Calculated properties

Hf2TiPt2NiAl3 [Amm2, no. 38] / PET-OMat-S (machine-learned potential) / Hill-averaged shear modulus GH 67.17 GPa / Hill Young's modulus EH 175.3 GPa / maximum phonon frequency at Γ (simulation cell) 314.4 cm-1 / Poisson's ratio νH in the Hill approximation 0.305 / aggregate compressional wave velocity VP 4.783 km/s / polycrystalline transverse sound velocity 2.534 km/s
Cu4Ga3AlO8 [P-3m1, no. 164] / MACE-MPA-0 (machine-learned potential) / Hill-averaged shear modulus GH 58.54 GPa / Hill Young's modulus EH 154.5 GPa / elastic stiffness constant C11 214.6 GPa / elastic stiffness constant C12 75.59 GPa / elastic stiffness constant C13 85.31 GPa / elastic stiffness constant C33 420.3 GPa
Fe3Co3Ni2 [Fmmm] / PBEsol / Hill-averaged shear modulus GH 98.03 GPa / Hill Young's modulus EH 254.9 GPa / largest atomic spin magnetic moment 2.596 Bohr magnetons / Poisson's ratio νH in the Hill approximation 0.300 / aggregate compressional wave velocity VP 6.194 km/s / polycrystalline transverse sound velocity 3.309 km/s
K2PbSSe [P21/m, no. 11] / PET-OMat-S (machine-learned potential) / Hill-averaged shear modulus GH 5.30 GPa / Hill Young's modulus EH 13.89 GPa / Poisson's ratio νH in the Hill approximation 0.312 / aggregate compressional wave velocity VP 2.360 km/s / polycrystalline transverse sound velocity 1.235 km/s / Debye temperature from elastic wave velocities 122.4 K